r²SCAN predicts that HfIr3B (space group Pm-3m) has a heat of formation of -0.63 eV atom⁻¹.
r²SCAN predicts that KNaAl4Ge2 (space group P4/nmm, no. 129) has a heat of formation of -0.16 eV atom⁻¹.
r²SCAN predicts that zircon-type ErVO4 has a heat of formation of -3.32 eV atom⁻¹.
r²SCAN predicts that PbLuCuSe2S (space group Cmcm, no. 63) has a heat of formation of -1.19 eV atom⁻¹.
r²SCAN gives Zr2NH3 (space group P-3m1) a heat of formation of -0.83 eV atom⁻¹.
HSE06+D3 gives Bi2Te2S (space group R-3m) a heat of formation of -0.32 eV atom⁻¹.
r2SCAN+rVV10 gives IrAsSe (space group P213, no. 198) a heat of formation of -0.62 eV atom⁻¹.
r²SCAN gives NbMoO5(OH) (space group P21, no. 4) a heat of formation of -2.21 eV atom⁻¹.
rev-vdW-DF2 predicts that Hg5O2 (space group P-1, no. 2) has a heat of formation of -0.17 eV atom⁻¹.
r²SCAN predicts that LiIrIn2 (space group Fm-3m, no. 225) has a heat of formation of -0.41 eV atom⁻¹.
r2SCAN+rVV10 gives BaPtSe6 (space group R-3) a heat of formation of -0.76 eV atom⁻¹.
r²SCAN gives Sr2PdTiO6 (space group P-62c) a heat of formation of -2.54 eV atom⁻¹.